Calculated properties

r2SCAN on HSE06 geometries run on 4H-SiC [P63mc], Cl on C's site next to Ti on Si's site, 4H polytype, charge +1, spin 1, on the quasi-cubic site of C and the quasi-cubic site of Si, about Cs symmetry, nucleus: Si with 3 C at 1.83 to 1.84 Å and 2 Si at 2.61 to 2.62 Å, 4.14 Å from the atom with the most spin (remark: the ground state is unsure; the isotropic part lacks core polarization) finished: ²⁹Si a_iso = -79.1 MHz, anisotropic ²⁹Si hyperfine constant b (A∥ = a + 2b) = -26.1 MHz
HSE run on diamond cubic silicon [Fd3̄m], Ni–Ga complex (Niᵢ–Ga_{Si}), charge 0, spin 1/2, about Cs symmetry, nucleus: Si with 4 Si at 2.34 to 2.46 Å and 1 Ni at 2.36 Å, 2.36 Å from the atom with the most spin, mean of 2 alike (remark: the isotropic part lacks core polarization) finished: ²⁹Si a_iso = 15.9 MHz, anisotropic ²⁹Si hyperfine constant b (A∥ = a + 2b) = 1.36 MHz